Simulation summary

At the r2SCAN meta-GGA level, In4NPAs2 (I-4) shows a unit cell dimension a of 5.796 Å, a c-axis lattice parameter of 11.40 Å, a crystallographic density Dx of 5.670 g/cc, a mean NN distance of 2.357 Å and an As–neighbour distance averaged over the 4 closest atoms of 2.640 Å.
At the DFT-LDA level, TaRhNi₂ (I4/mmm) shows a Fermi-surface average of vF of 2.263 10⁵ m/s.
At the r2SCAN meta-GGA level, Ta₄CuPtAl₄ (Amm2) shows an electronic density of states near the Fermi level (within about 0.2 eV) of 0.514 states/eV per atom.
At the r2SCAN meta-GGA level, MgTi2Cu3 (P4/mmm) (on the lattice of MgTi2Pd3) shows a lowest zone-centre optic mode frequency (negative when imaginary) of 85.92 cm-1.
At the GFN1-xTB (tight binding) level, ordered Sn₀.₃₇₅Si₀.₆₂₅ (R3m) shows a cell volume per atom of 25.8 Å3/atom.
At the r2SCAN meta-GGA level, Ag₂HgSiTe₄ (I-42m) shows a crystallographic density Dx of 6.277 g/cc, a mean NN distance of 2.643 Å, a unit cell dimension a of 6.325 Å, a c-axis lattice parameter of 12.63 Å and an Ag–neighbour distance averaged over the 4 closest atoms of 2.767 Å.
According to mTASK, ordered AgInSe₀.₅S₀.₅Te (P1) has an average electron effective mass of 0.13 mₑ.
According to PET-MAD-S 1.6 (machine-learned potential), Sc2InAl2N5 (R-3m) has a shear modulus (VRH average) of 151.6 GPa, a polycrystalline Young's modulus (Hill) of 370.2 GPa, an elastic stiffness constant C11 of 438.8 GPa, an elastic stiffness constant C12 of 130.4 GPa, an elastic stiffness constant C13 of 89.43 GPa and an elastic stiffness constant C33 of 492.2 GPa.
According to BEEF-vdW, Ca₂ScNbO₆ (Fm-3m) (remark: without LO-TO splitting) has a maximum zone-center phonon frequency (no LO-TO splitting) of 857 cm-1.
According to GGA-PBEsol, Zn₂PbSnS₄ (P2/m) has a θD from elastic constants of 244.8 K.
At the GGA-PBEsol level, ordered Hg₀.₂₅Mg₀.₇₅Se₀.₂₅Te₀.₇₅ (Amm2) shows an E_form of -0.73 eV atom⁻¹.
According to r2SCAN meta-GGA, Zr₂GaN (P6₃/mmc) has an E_form of -1.28 eV atom⁻¹.